When Hf2 O6 Ti1 (P-3m1, no. 164) is calculated with r2SCAN+rVV10, the computed band gap is 2.21 eV.
When ordered Mg0.25Cd0.25Zn0.5S (P3m1, no. 156) (+3% strain along the [0001] axis, no transverse cell relaxation) is calculated with PBEsol+D3(BJ), the computed smallest direct gap is 1.426 eV.
When Bi1 Li6 O6 Rb1 (R-3m, no. 166) is calculated with GGA-PBEsol, the mean electron mass is 0.46 m_e.
We ran GFN1-xTB (tight binding) on Ga4As3Bi (Pmm2) (-1.5% biaxial strain in the (001) plane) and found that its energy relative to the unstrained cell is 2.746 meV/atom and its mean in-plane stress, positive in tension is -1.083 GPa.